DFT results

Within LAK, Au$_{3}$Cd in Pm$\bar{3}$m (r2SCAN structure) is found to have a product of bulk resistivity and electron mean free path, ρ₀λ, for constant mean free path of 8.65 ×10⁻¹⁶ Ω m². CaCuBi in P6$_{3}$/mmc (r2SCAN structure) was studied in PBEsol (remark: without dispersion, so weakly bound layers or chains may lie too far apart; its Fermi surface is small, so slight doping could change this greatly; it has a gap, or nearly one, in some functional, so may be no metal), where its ρ₀λ product along a (constant mean free path approximation) equals 139 ×10⁻¹⁶ Ω m², its product of bulk resistivity and electron mean free path for current along c, with constant mean free path equals 485 ×10⁻¹⁶ Ω m² and its resistivity-mean free path product ρλ in the constant-λ approximation (from the orientationally averaged conductivity) equals 183 ×10⁻¹⁶ Ω m². CaGaSn in P6$_{3}$/mmc (r2SCAN structure) was studied in LAK, where its ρ₀λ product along a (constant mean free path approximation) equals 104 ×10⁻¹⁶ Ω m², its product of bulk resistivity and electron mean free path for current along c, with constant mean free path equals 92.5 ×10⁻¹⁶ Ω m² and its resistivity-mean free path product ρλ in the constant-λ approximation (from the orientationally averaged conductivity) equals 100 ×10⁻¹⁶ Ω m². Within HSE06, MgIn$_{3}$ in Pm$\bar{3}$m (remark: not checked against measurements) is found to have a product of bulk resistivity and electron mean free path, ρ₀λ, for constant mean free path of 9.44 ×10⁻¹⁶ Ω m². Within PBEsol, Ni$_{3}$AuSi$_{6}$ in R$\bar{3}$m (r2SCAN structure) is found to have a ρ₀λ product along a (constant mean free path approximation) of 12.7 ×10⁻¹⁶ Ω m², a product of bulk resistivity and electron mean free path for current along c, with constant mean free path of 58.0 ×10⁻¹⁶ Ω m² and a resistivity-mean free path product ρλ in the constant-λ approximation (from the orientationally averaged conductivity) of 17.2 ×10⁻¹⁶ Ω m². Within HSE06, titanium nitride (TiN) (remark: not checked against measurements) is found to have a product of bulk resistivity and electron mean free path, ρ₀λ, for constant mean free path of 5.97 ×10⁻¹⁶ Ω m². Within r2SCAN with spin–orbit coupling, ZrPdSi in Pnma (r2SCAN structure, axes b < a < c) (remark: its Fermi surface is small, so slight doping could change this greatly) is found to have a ρ₀λ product along a (constant mean free path approximation) of 172 ×10⁻¹⁶ Ω m², a (ρ₀λ)_b, constant mean free path of 116 ×10⁻¹⁶ Ω m², a product of bulk resistivity and electron mean free path for current along c, with constant mean free path of 194 ×10⁻¹⁶ Ω m² and a resistivity-mean free path product ρλ in the constant-λ approximation (from the orientationally averaged conductivity) of 153 ×10⁻¹⁶ Ω m². Within HSE06, D022 vanadium trialuminide (D022 structure) (remark: not checked against measurements) is found to have a ρ₀λ product along a (constant mean free path approximation) of 199 ×10⁻¹⁶ Ω m², a product of bulk resistivity and electron mean free path for current along c, with constant mean free path of 111 ×10⁻¹⁶ Ω m² and a ρλ averaged over directions at constant λ of 158 ×10⁻¹⁶ Ω m². YRh$_{3}$C in Pm$\bar{3}$m (r2SCAN structure) was studied in LAK, where its product of bulk resistivity and electron mean free path, ρ₀λ, for constant mean free path equals 68.9 ×10⁻¹⁶ Ω m². Within LAK, LiNi$_{2}$P$_{2}$ in I4/mmm (r2SCAN structure) is found to have a ρ₀λ product along a (constant mean free path approximation) of 11.0 ×10⁻¹⁶ Ω m², a product of bulk resistivity and electron mean free path for current along c, with constant mean free path of 12.3 ×10⁻¹⁶ Ω m² and a resistivity-mean free path product ρλ in the constant-λ approximation (from the orientationally averaged conductivity) of 11.4 ×10⁻¹⁶ Ω m². Li4RhH5 in I4/mmm (r2SCAN structure) was studied in r2SCAN with spin–orbit coupling, where its ρ₀λ product along a (constant mean free path approximation) equals 19.6 ×10⁻¹⁶ Ω m², its product of bulk resistivity and electron mean free path for current along c, with constant mean free path equals 15.8 ×10⁻¹⁶ Ω m² and its resistivity-mean free path product ρλ in the constant-λ approximation (from the orientationally averaged conductivity) equals 18.1 ×10⁻¹⁶ Ω m². Within r²SCAN, AuCa3N in No. 221 (at the r2SCAN equilibrium geometry) is found to have a product of bulk resistivity and electron mean free path, ρ₀λ, for constant mean free path of 20.6 ×10⁻¹⁶ Ω m². Within TASK, MgCu2-type HfMo$_{2}$ (remark: not checked against measurements) is found to have a product of bulk resistivity and electron mean free path, ρ₀λ, for constant mean free path of 12.2 ×10⁻¹⁶ Ω m². Within PBEsol, orthorhombic osmium diboride in Pmmn (r2SCAN structure, axes a < c < b) is found to have a ρ₀λ product along a (constant mean free path approximation) of 17.4 ×10⁻¹⁶ Ω m², a (ρ₀λ)_b, constant mean free path of 12.6 ×10⁻¹⁶ Ω m², a product of bulk resistivity and electron mean free path for current along c, with constant mean free path of 16.0 ×10⁻¹⁶ Ω m² and a resistivity-mean free path product ρλ in the constant-λ approximation (from the orientationally averaged conductivity) of 15.1 ×10⁻¹⁶ Ω m². LaZn2Al2 in I4/mmm (r2SCAN structure) was studied in PBEsol, where its ρ₀λ product along a (constant mean free path approximation) equals 15.6 ×10⁻¹⁶ Ω m², its product of bulk resistivity and electron mean free path for current along c, with constant mean free path equals 23.5 ×10⁻¹⁶ Ω m² and its resistivity-mean free path product ρλ in the constant-λ approximation (from the orientationally averaged conductivity) equals 17.5 ×10⁻¹⁶ Ω m². rock salt yttrium arsenide (r2SCAN structure) was studied in LAK, where its product of bulk resistivity and electron mean free path, ρ₀λ, for constant mean free path equals 136 ×10⁻¹⁶ Ω m². CaGaGe in P6$_{3}$/mmc (r2SCAN structure) was studied in r²SCAN, where its ρ₀λ product along a (constant mean free path approximation) equals 65.6 ×10⁻¹⁶ Ω m², its product of bulk resistivity and electron mean free path for current along c, with constant mean free path equals 27.1 ×10⁻¹⁶ Ω m² and its resistivity-mean free path product ρλ in the constant-λ approximation (from the orientationally averaged conductivity) equals 44.5 ×10⁻¹⁶ Ω m². Within HSE06, LaIn3 in Pm-3m (r2SCAN structure) is found to have a product of bulk resistivity and electron mean free path, ρ₀λ, for constant mean free path of 12.5 ×10⁻¹⁶ Ω m². LuNiPb in P$\bar{6}$2m (r2SCAN structure) was studied in PBEsol, where its ρ₀λ product along a (constant mean free path approximation) equals 47.6 ×10⁻¹⁶ Ω m², its product of bulk resistivity and electron mean free path for current along c, with constant mean free path equals 11.0 ×10⁻¹⁶ Ω m² and its resistivity-mean free path product ρλ in the constant-λ approximation (from the orientationally averaged conductivity) equals 22.5 ×10⁻¹⁶ Ω m². Ru$_{4}$Al$_{3}$B$_{2}$ in P4/mmm (r2SCAN structure) was studied in r²SCAN, where its ρ₀λ product along a (constant mean free path approximation) equals 29.0 ×10⁻¹⁶ Ω m², its product of bulk resistivity and electron mean free path for current along c, with constant mean free path equals 14.3 ×10⁻¹⁶ Ω m² and its resistivity-mean free path product ρλ in the constant-λ approximation (from the orientationally averaged conductivity) equals 21.6 ×10⁻¹⁶ Ω m². RuSb in Pnma (r2SCAN structure, axes b < a < c) was studied in r2SCAN with spin–orbit coupling, where its ρ₀λ product along a (constant mean free path approximation) equals 15.8 ×10⁻¹⁶ Ω m², its (ρ₀λ)_b, constant mean free path equals 9.37 ×10⁻¹⁶ Ω m², its product of bulk resistivity and electron mean free path for current along c, with constant mean free path equals 15.0 ×10⁻¹⁶ Ω m² and its resistivity-mean free path product ρλ in the constant-λ approximation (from the orientationally averaged conductivity) equals 12.7 ×10⁻¹⁶ Ω m². Within LAK, CaCu$_{4}$In in F$\bar{4}$3m (r2SCAN structure) is found to have a product of bulk resistivity and electron mean free path, ρ₀λ, for constant mean free path of 12.0 ×10⁻¹⁶ Ω m². Within TASK, L12 scandium trialuminide in Pm$\bar{3}$m (remark: not checked against measurements) is found to have a product of bulk resistivity and electron mean free path, ρ₀λ, for constant mean free path of 13.5 ×10⁻¹⁶ Ω m². Within PBEsol, rhodium diselenide (RhSe$_{2}$) in Pnma (r2SCAN structure, axes b < c < a) (remark: it has a gap, or nearly one, in some functional, so may be no metal) is found to have a ρ₀λ product along a (constant mean free path approximation) of 69.1 ×10⁻¹⁶ Ω m², a (ρ₀λ)_b, constant mean free path of 68.7 ×10⁻¹⁶ Ω m², a product of bulk resistivity and electron mean free path for current along c, with constant mean free path of 65.7 ×10⁻¹⁶ Ω m² and a resistivity-mean free path product ρλ in the constant-λ approximation (from the orientationally averaged conductivity) of 67.8 ×10⁻¹⁶ Ω m². ditungsten boride (W$_{2}$B) in I4/mcm (r2SCAN structure) was studied in r²SCAN (remark: the lattice has imaginary phonons at 295 K in one or more functionals), where its ρ₀λ product along a (constant mean free path approximation) equals 9.03 ×10⁻¹⁶ Ω m², its product of bulk resistivity and electron mean free path for current along c, with constant mean free path equals 7.39 ×10⁻¹⁶ Ω m² and its resistivity-mean free path product ρλ in the constant-λ approximation (from the orientationally averaged conductivity) equals 8.41 ×10⁻¹⁶ Ω m². Within LAK, SrPd$_{2}$Ge$_{2}$ in I4/mmm (r2SCAN structure) is found to have a ρ₀λ product along a (constant mean free path approximation) of 10.9 ×10⁻¹⁶ Ω m², a product of bulk resistivity and electron mean free path for current along c, with constant mean free path of 11.9 ×10⁻¹⁶ Ω m² and a resistivity-mean free path product ρλ in the constant-λ approximation (from the orientationally averaged conductivity) of 11.2 ×10⁻¹⁶ Ω m². Within HSE06, BaCu2As2 in I4/mmm (r2SCAN structure) is found to have a ρ₀λ product along a (constant mean free path approximation) of 13.6 ×10⁻¹⁶ Ω m², a product of bulk resistivity and electron mean free path for current along c, with constant mean free path of 28.4 ×10⁻¹⁶ Ω m² and a resistivity-mean free path product ρλ in the constant-λ approximation (from the orientationally averaged conductivity) of 16.4 ×10⁻¹⁶ Ω m². Within PBEsol, ScAu in Pm-3m (r2SCAN structure) (remark: the lattice has imaginary phonons at 295 K in one or more functionals) is found to have a product of bulk resistivity and electron mean free path, ρ₀λ, for constant mean free path of 9.24 ×10⁻¹⁶ Ω m². TaNiP in Pnma (r2SCAN structure, axes b < a < c) was studied in HSE06, where its ρ₀λ product along a (constant mean free path approximation) equals 46.5 ×10⁻¹⁶ Ω m², its (ρ₀λ)_b, constant mean free path equals 46.7 ×10⁻¹⁶ Ω m², its product of bulk resistivity and electron mean free path for current along c, with constant mean free path equals 45.8 ×10⁻¹⁶ Ω m² and its resistivity-mean free path product ρλ in the constant-λ approximation (from the orientationally averaged conductivity) equals 46.3 ×10⁻¹⁶ Ω m². RuSn$_{2}$ in I4/mcm (r2SCAN structure) was studied in LAK, where its ρ₀λ product along a (constant mean free path approximation) equals 10.1 ×10⁻¹⁶ Ω m², its product of bulk resistivity and electron mean free path for current along c, with constant mean free path equals 13.2 ×10⁻¹⁶ Ω m² and its resistivity-mean free path product ρλ in the constant-λ approximation (from the orientationally averaged conductivity) equals 11.0 ×10⁻¹⁶ Ω m². body-centered cubic vanadium (r2SCAN structure) was studied in LAK, where its product of bulk resistivity and electron mean free path, ρ₀λ, for constant mean free path equals 3.65 ×10⁻¹⁶ Ω m². Within r2SCAN with spin–orbit coupling, Sc$_{2}$Ni$_{2}$Sn in P4/mbm (r2SCAN structure) is found to have a ρ₀λ product along a (constant mean free path approximation) of 18.6 ×10⁻¹⁶ Ω m², a product of bulk resistivity and electron mean free path for current along c, with constant mean free path of 7.52 ×10⁻¹⁶ Ω m² and a resistivity-mean free path product ρλ in the constant-λ approximation (from the orientationally averaged conductivity) of 12.5 ×10⁻¹⁶ Ω m².